niobium trialuminide (I4/mmm, No. 139), nitrogen diffusing interstitially
functional: PBEsol on rescaled r2SCAN geometries
remark: not checked against measurements
Em (3D diffusion, without ZPE): 1.41 eV
activation energy for three-dimensional migration including r2SCAN zero-point energy: 1.39 eV

titanium diboride (P6/mmm, No. 191), nitrogen diffusing interstitially
functional: r2SCAN
remark: not checked against measurements; one hop wasn't confirmed by a DFT saddle, so a barrier may be higher; reaching this path from the most stable site may cost more
Em (3D diffusion, without ZPE): 0.42 eV
zero-point-corrected energy barrier to three-dimensional migration: 0.39 eV